First-principles data

WN(0001)/YI3(0001) junction | r2SCAN+rVV10 | d_min (film–substrate): 3.05 Å | interfacial dipole: 0.80 eV